{"formula": "GaAs", "sg": "F-43m", "case": "P on As's site at the Ga core of the 30° Shockley partial, Burgers vector 1/6⟨112⟩, line along ⟨110⟩, glide plane (111), core structure: glide set, with its core atoms paired along the line, one defect per 16.0 Å of line", "xc": "HSE06 on r2SCAN geometries", "remark": "not checked against measurements", "most stable charge state at the dislocation core with the Fermi level at mid-gap [e]": 0.00, "most stable charge state in the bulk with the Fermi level at mid-gap [e]": 0.00}
{"formula": "Co atom inserted into amorphous La2Hf2O7", "case": "Fermi level at mid-gap", "xc": "DD-PBE0 on r2SCAN geometries", "remark": "not checked against measurements; a learned potential made the glass", "most stable charge state [e]": 2}